Calculated properties

When a MnMo5Nb6(001) slab (Immm) (slab thickness = 6.7 Å) is calculated with HISS, the work function is 4.84 eV. When the (100) surface of SrCaAg (I4mm) (3.8 Å film) is calculated with EV93 (remark: doubtful: the cells may differ in a second way, such as a distortion that only some of them made, so their differences needn't come from the stated change), the work function is 2.83 eV. We ran DFT (PBEsol) on a (110) film of Fe4Ge (about 9 Å thick, with Mo for the outermost Fe) and found that its work function is 4.33 eV. When a NiTiHfSi3(010) slab (Amm2) (slab thickness = 7.4 Å) is calculated with mBEEF, the work function is 4.50 eV.